First-principles data

Calculations on Li2CoSn3O8 in R-3m with r2SCAN (remark: the magnetic order is undecided) yield a net magnetic moment μ of 0.21 Bohr magnetons per atom.
Calculations on Al3ZnY2 in Fmmm, orthorhombic with r2SCAN yield a net magnetic moment μ of 0.00 Bohr magnetons per atom.
With r2SCAN+U, we obtain for K2MnO4 in Pnma (remark: the magnetic order is undecided) a net magnetic moment μ of 0.14 Bohr magnetons per atom.
With r2SCANh, we obtain for Al15InSi8Se8 in C2, monoclinic a net magnetic moment μ of 0.00 Bohr magnetons per atom.
Calculations on Ta3NdO9 in P2_1/m, monoclinic with HSE06 (remark: 4f moments left out) yield a net magnetic moment μ of 0.00 Bohr magnetons per atom.
Calculations on ZrAg2Te3 in C2/m, monoclinic with r2SCAN yield a net magnetic moment μ of 0.00 Bohr magnetons per atom.
Calculations on Ta4Co3Se12 in P-1, triclinic with r2SCAN+rVV10 (remark: the magnetic order is undecided) yield a net magnetic moment μ of 0.05 Bohr magnetons per atom.
With r2SCAN, we obtain for KLuO2 in R-3m a net magnetic moment μ of 0.00 Bohr magnetons per atom.
Calculations on FeNiAs4 in P2/m with r2SCAN yield a net magnetic moment μ of 0.00 Bohr magnetons per atom.
Calculations on Y27GeN26 in Fm-3m with HSE06 (remark: the magnetic order is undecided) yield a net magnetic moment μ of 0.02 Bohr magnetons per atom.
Calculations on rutile WO2 in P42/mnm with r2SCAN yield a net magnetic moment μ of 0.00 Bohr magnetons per atom.
Calculations on VBO4 in I-4 with r2SCAN yield a net magnetic moment μ of 0.00 Bohr magnetons per atom.